First-principles data

Compound	Symmetry	Case	Method	N(E) within ~0.4 eV of EF [states/eV per atom]
cubic Ti2MoAu	Fm-3m	V_Au^0, 32 atoms/cell	PBEsol	0.796